HSE predicts that cesium vanadium trichloride (CsVCl3) [P63/mmc] has a calculated band gap of 4.36 eV.
r²SCAN+rVV10 predicts that CsCeSnSe4 [P21/m] has a minimum Sn–Se interatomic distance of 2.49 angstrom, a minimum Ce–Se interatomic distance of 3.00 angstrom and a minimum Cs–Se interatomic distance of 3.46 angstrom.
r²SCAN+rVV10 predicts that SrYAgBr6 [P-31c] has an average volume of silver atoms by Bader partitioning of 19.9 Å^3, an average volume of strontium atoms by Bader partitioning of 19.8 Å^3, an average volume of yttrium atoms by Bader partitioning of 14.7 Å^3 and an average volume of bromine atoms by Bader partitioning of 39.4 Å^3.
r²SCAN predicts that Zr2RhCu [P21/m] has a formation energy per atom of -0.53 eV atom⁻¹.